DFT results

Task: estimate the GFN1-xTB (tight binding) result for SnSi$_{11}$ (P3m1) (-1.5% biaxial strain in the (0001) plane).
Answer: DOS within ~0.4 eV of E$_{F}$ 0.122 states/eV per atom, energy difference ΔE with respect to the unstrained lattice 5.659 meV/atom and average in-plane stress (σ$_{xx}$ + σ$_{yy}$)/2 (tensile > 0) -2.523 GPa

Q: What does rSCAN give for WMoSe$_{2}$Te$_{2}$ (P$\bar{6}$m2) (+1.5% biaxial strain in the (0001) plane)?
A: The computed band gap is 0.22 eV.

Q: What does rSCAN give for KAgCl2 (P-3m1) (on the lattice of RbAgCl2)?
A: The m$_{e}$* is 0.40 m0.

Task: estimate the hybrid DFT (HSE06) result for Sn4AsF4Cl (Cm) (at 4.5 GPa).
Answer: computed band gap 0.47 eV